DFT results

Calculations on ordered PbZr0.5Ti0.5O3 in Pmm2 (-0.75% isotropic strain within the (100) plane) with SevenNet-0 (machine-learned potential) yield a volume of 13.9 Å³/atom.